Simulation summary

Q: What does r²SCAN give for AgCd2AlS4 [I-42m]?
A: The distance to the next valence band is 0.20 eV.

Q: What does r2SCAN+rVV10 give for C$_{10}$H$_8$I$_2$N$_2$Zn [C2/c]?
A: The distance to the next valence band is 0.00 eV.

Q: What does r2SCAN+rVV10 give for AgHgBF$_6$ [P1]?
A: The distance to the next valence band is 0.13 eV.

Task: estimate the r2SCAN+rVV10 result for C18H16 [P21/c].
Answer: distance to the next valence band 0.01 eV